First-principles data

NaCl-type GaN, (001) slab, 6.3 Å slab | r²SCAN | electron affinity: 4.64 eV [measured: GaN (P63mc): electron affinity = 4.11 eV]
GaAlO3 (Pmn21), (100) surface, 6.1 Å film | HSEsol (remark: doubtful: the cells may differ in a second way, such as a distortion that only some of them made, so their differences needn't come from the stated change) | electron affinity: 3.71 eV
Li3Bi (P63/mmc), (0001) slab, 16.9 Å slab | PBE+D3(BJ) | electron affinity: 2.46 eV
K2Au2GeSe4, (010)-cut slab, around 10 Å in thickness, indices relative to the ordered structure's axes | r²SCAN | electron affinity: 3.59 eV
Al4GeO8 (C2/m), (001) slab, 7.6 Å slab | r²SCAN | electron affinity: 4.68 eV
β-KBiS2, (10-10) slab, 7.2 Å slab | GGA-PBE | electron affinity: 4.22 eV
Cd3ZnS2Se2 (Cm), (010) slab, 6.3 Å slab | GGA-PBE | electron affinity: 4.10 eV
SnSSe (P3m1), 2D form, layer count 1 | revTPSS (remark: doubtful) | electron affinity: 5.07 eV
MgTiO3 (C2/m), (100) slab, 19.0 Å slab | PBE+U | electron affinity: 3.71 eV
RuS2 (Pnnm), (001) slab, 19.8 Å slab | PBE+rVV10L | electron affinity: 4.83 eV
rock-salt AgCl (Fm-3m), (110) slab, 9.6 Å slab | r²SCAN | electron affinity: 4.33 eV [measured: AgCl (Fm-3m): electron affinity = 3 eV]
Ge, (001) slab, d_slab = 8.5 Å, hydrogen termination | LDA | electron affinity: 3.19 eV
InGa2PAs2 (P3m1), (11-20) slab, 6.1 Å slab | GGA-PBEsol | electron affinity: 4.79 eV
GeBiSbTe2Se2, sheet | GGA-PBE | electron affinity: 4.66 eV
In2TeSe (Cm), 2D form, 2-layer-thick film | PBEsol+D3 (remark: doubtful) | electron affinity: 4.28 eV
β-Sn3N4, (0001) slab, 8.6 Å slab | LDA | electron affinity: 6.02 eV
Si4SeS7, sheet | GGA-PBE (remark: doubtful) | electron affinity: 3.24 eV
Zn2SSe (P63mc), (10-10) surface, 10.3 Å film | GGA-PBE | electron affinity: 4.20 eV
InGaNAs (P3m1), (11-20) slab, 7.2 Å slab | r2SCAN+D3(BJ) | electron affinity: 4.45 eV
wurtzite BeO (P63mc), (10-10) surface, 9.3 Å film | PBE0@PBE | electron affinity: 0.76 eV [measured: BeO (P63mc): electron affinity = 1.5 eV]
Ga2AlN3 (P3m1), (11-20) slab, 9.5 Å slab | GGA-PBE | electron affinity: 3.93 eV
corundum-type In2O3, (0001) slab, 7.2 Å slab | HSE06@PBE | electron affinity: 4.90 eV [measured: In2O3 (Ia-3): electron affinity = 4.5 eV]
MgSiO3 (C2/m), (100) slab, 5.2 Å slab | GGA-PBEsol | electron affinity: 3.45 eV
ilmenite-type ZnSnO3 (R-3), (0001) slab, 14.0 Å slab | GGA-PBEsol | electron affinity: 5.10 eV